Simulation summary

HfTiS4 in P3m1, In-on-Ti substitution (In_Ti), 1 in 4 by vdW-DF-cx (remark: doubtful: it includes the strain energy of another functional's geometry) → substitution energy 3.7 eV
NaIn2 in P6/mmm, (10-11) surface, 13.8 Å film by GGA-PBE → work function 3.4 eV
L12 Fe3Pd(111) surface in Pm-3m, 8.6 Å film by GGA-PBE → work function 4.7 eV
BaTe, thin film exposing the (110) face, about 10 Å thick, with Cd for the outermost Ba by GGA-PBEsol → ionization energy 5.7 eV